formula & space group & method & result \\
\hline
tetragonal (S4N4)(SF2)4 & No. 82 & PBE+D3 & density 2.14 g/cm³ \\
orthorhombic ordered K0.5Na1.5P3 & No. 42 & r2SCAN+rVV10 & density 2.11 g/cm³; energy above competing phases 41 meV/atom; cohesive energy 3.00 eV/atom \\
stannite-type CuZn2GaS4 & - & r²SCAN & density 4.27 g/cm³; energy above competing phases 3 meV/atom; cohesive energy 3.53 eV/atom \\
BaFe2Si2O8 & P-3 & r2SCAN+U & density 3.54 g/cm³; energy above competing phases 29 meV/atom \\